DFT results

At the DFT-r2SCAN level, Sr2YAu2 (P4/mbm, tetragonal) shows a D(E_F) with spin-orbit interaction of 0.67 per eV per atom.

According to DFT-r2SCAN, RhPt5Zn6 (P2/m, monoclinic) has a D(E_F) with spin-orbit interaction of 0.25 per eV per atom and a SOC-corrected cohesive energy of 3.89 eV per atom.

At the DFT-r2SCAN level, Ta11Ga4 (P2/m, monoclinic) shows a D(E_F) with spin-orbit interaction of 0.59 per eV per atom.

According to DFT-r2SCAN, Pd8Ge2Bi (C2/m) has a D(E_F) with spin-orbit interaction of 0.39 per eV per atom.

According to DFT-r2SCAN, La5PdAu2 (Pbam, orthorhombic) has a D(E_F) with spin-orbit interaction of 1.06 per eV per atom.

At the DFT-r2SCAN level, HfZr3C2Sb2 (P3m1, trigonal) shows a D(E_F) with spin-orbit interaction of 0.48 per eV per atom.

At the DFT-r2SCAN level, Sn (tin) (I4/m, tetragonal) shows a D(E_F) with spin-orbit interaction of 0.47 per eV per atom.

At the DFT-r2SCAN level, Pd8TeSe2 (C2/m, monoclinic) shows a D(E_F) with spin-orbit interaction of 0.54 per eV per atom.